Simulation summary

NaCeMgCl6 (P-31c) by r²SCAN+U → ΔE_hull 41 meV per atom, crystal density 2.74 g/cm^3
C13H10AgF3N4O3S (P-1) by r²SCAN+rVV10 → ΔE_hull 340 meV per atom, cohesive energy 4.88 eV/atom, crystal density 2.07 g/cm^3